Simulation summary

| compound | space group | case | functional | result |
|---|---|---|---|---|
| W2VGeSi5 | No. 107 | neutral Ge-on-Si antisite defect (Ge_Si) (site 3 of 5), 36-site supercell | HSEsol | electronic DOS in a window of about ±0.4 eV centered on the Fermi energy 0.204 states/eV per atom |
| Co3WTi4 | No. 123 | - | PBEsol | E_form -0.30 eV atom⁻¹ |